{"compound": "clean (001)-oriented monoclinic HfO2 surface", "system": "Cl atom (in Cl4Ta; bonded to Ta, and to Hf of the surface; one of 2 alike) of reacted TaCl5 (split into Cl4Ta (on Hf and O) and Cl (on Hf)), at a coverage of 0.95/nm²", "method": "r2SCAN ΔSCF on r2SCAN+rVV10 geometries", "remark": "its lab check passed, but had no case like this; the surface is metastable, as it has a lower form; other products may be lower", "Cl 2p3/2 binding energy (referenced to the vacuum level of the adsorbate-free surface, calibrated to one measured line) [eV]": 204.64}